DFT results

Formula	Space group	Case	Functional	Remark	Result
Fe5Ge3	P63/mcm	Ni atom occupying a Fe lattice site (8-fold site), 1 in every 20 substituted	HSEsol	-	DOS within ~0.4 eV of EF 0.369 states/eV per atom; spin polarisation in the vicinity of the Fermi level -29.30 %; cell spin magnetic moment 52.74 μB; maximum local spin moment 3.149 μB
CaPt3B	P-6m2	C atom occupying a B lattice site, 1 in every 6 substituted	HSE06 hybrid DFT	-	DOS within ~0.4 eV of EF 0.174 states/eV per atom
Sr3Ta2TiO9	P-3m1	N atom occupying an O lattice site (next to 2 Ta), 11.1% N doping	r2SCAN meta-GGA	-	DOS within ~0.4 eV of EF 0.183 states/eV per atom
Ta2AlC MAX phase	P63/mmc	-	WC	-	DOS within ~0.4 eV of EF 0.325 states/eV per atom
TiCuAl4	I4/mmm	Ge substituting for Al, 25% Ge	vdW-DF-cx	-	DOS within ~0.4 eV of EF 0.508 states/eV per atom
Pd8AuIn2	Immm	-	HISS	-	DOS within ~0.4 eV of EF 0.259 states/eV per atom
Pt4SSe4Te3	Cm	neutral Pt vacancy (next to 5 Se and 1 Te), 24-atom cell	rVV10	doubtful: it relaxed to a cell whose proportions differ from the given one's by over 8%	DOS within ~0.4 eV of EF 0.432 states/eV per atom
BaNi3Zn2	P6/mmm	Ga atom occupying a Zn lattice site, 25% Ga doping	HSE06 hybrid DFT	-	DOS within ~0.4 eV of EF 0.341 states/eV per atom